Calculated properties

compound; space group; functional; result
AlCrZr12N16; No. 123; DFT-r2SCAN; enthalpy of formation -1.77 eV per atom
(001)-oriented Ag3GeS4 surface; No. 121; r2SCAN+rVV10; specific surface energy 0.49 J/m²